First-principles data

Within PBE, Sn₂CSi (space group R3m) is found to have an electronic density of states near the Fermi level (within about 0.2 eV) of 0.200 states/eV per atom and an average Fermi velocity of 3.879 10⁵ m/s.